Simulation summary

diamond cubic Si (Fd-3m), Au on Si's site next to interstitial vanadium (V, which isn't a vacancy), charge 0, spin 1, about C3v symmetry, nucleus: V with 9 Si at 2.46 to 2.75 Å and 1 Au at 2.58 Å, part of the defect and with the most spin
functional: PBEsol on HSE06 geometries
remark: transition-metal guests' couplings missed their lab check; the orbital term is left out, and may be large
A_iso(⁵¹V): -61.1 MHz
b(⁵¹V) (A_∥ = a + 2b): -22.7 MHz